DFT results

- V_O + N near the interface of a-SiO2 on a-InGaZnO4, within non-crystalline SiO2, 1.6 Å from interface no. 1: DFT-HSE06 (remark: one site in one model; this method missed its lab check) isotropic part of the 14N hyperfine tensor at the atom with the largest spin, charge state 0 29.0 MHz